Computed values

Q: What does DD-RSH-CAM give for V substituting for Sn in ilmenite CdSnO3 [R-3] (1 in 8)?
A: The calculated gap between the highest occupied and lowest unoccupied levels is 3.748 eV, the net spin magnetisation per cell is 1 Bohr magnetons and the maximum atom-resolved spin moment is 0.892 Bohr magnetons.